Simulation summary

Task: estimate the r²SCAN+U result for MoNpBa₂O₆ (space group I4/m, no. 87).
Answer: ΔE_f -3.09 eV per atom

Task: estimate the DFT-r2SCAN result for Mn4CoZnN2 (space group P-6m2).
Answer: bulk elastic modulus 125 GPa

Q: What does r²SCAN+rVV10 shifted to the HSE06 gap give for RbYbI3 (space group Pnma)?
A: The RI (long-wavelength limit) is 1.86, the high-frequency dielectric constant is 3.44, the refractive index at a wavelength of 589 nm is 1.91, the double refraction at long wavelengths is 0.029, the optical anisotropy Δn (589 nm) is 0.046 and the reciprocal dispersive power is 21.

Task: estimate the r²SCAN+rVV10 result for InNaGe₂Cl₈ (space group P-1, no. 2).
Answer: conduction-band effective mass 2.50 m0